DFT results

Formula	System	Functional	Remark	Zinc 2p core-level binding energy minus its mean value in the film without defects [eV]
amorphous InGaZnO4 of low density (5.53 g/cm³)	Zn atom (neighbours O at 1.96, 1.97, 2.02 and 2.09 Å; nearest metal Ga at 3.11 Å), defect-free, quenched sample 7	LAK ΔSCF on r2SCAN geometries	not checked against measurements; a learned potential made the glass	0.09